{"compound": "B₂NP", "space_group": "R3m, No. 160", "system": "-1% biaxial strain in the (0001) plane", "method": "PET-MAD-S 1.6 (machine-learned potential)", "volume [Å³/atom]": 8.7}
{"compound": "ordered Mg₀.₇₅Zn₀.₂₅O", "space_group": "Cmmm, No. 65", "method": "rigid-ion Morse (force field)", "shear modulus (Hill average) [GPa]": 103.6, "Young's modulus (Hill average) [GPa]": 259.1}
{"compound": "hafnium tungsten nitride (HfWN₂)", "space_group": "P6̄m2, No. 187", "system": "-1.2% uniaxial strain along [0001]", "method": "CHGNet 0.3.0 (machine-learned potential)", "volume [Å³/atom]": 11.0}
{"compound": "indium selenide (InSe)", "space_group": "F4̄3m, No. 216", "method": "WC", "remark": "doubtful: it includes the strain energy of another functional's geometry", "energy relative to the P-6m2 structure [meV/atom]": 259.6}
{"compound": "indium gallium antimonide (In₂GaSb₃)", "space_group": "P3̄m1, No. 164", "method": "SevenNet-l3i5 (machine-learned potential)", "remark": "without LO-TO splitting", "highest zone-center phonon frequency [cm-1]": 102}
{"compound": "iron cobalt boride (FeCoB₂)", "space_group": "Pmc2₁, No. 26", "system": "-2.4% biaxial strain in the (001) plane", "method": "SCAN", "net magnetic moment [μB/atom]": 0.30}
{"compound": "ordered Sn₀.₁Si₀.₄Ge₀.₅", "space_group": "Cm, No. 8", "method": "PET-OMat-S (machine-learned potential)", "remark": "without LO-TO splitting", "highest zone-center phonon frequency [cm-1]": 389}
{"compound": "ordered W₀.₅Mo₀.₅SSe", "space_group": "P6̄m2, No. 187", "system": "at 2 GPa", "method": "GFN1-xTB (tight binding)", "lowest optical phonon at the zone centre (negative if imaginary) [cm⁻¹]": 30.72}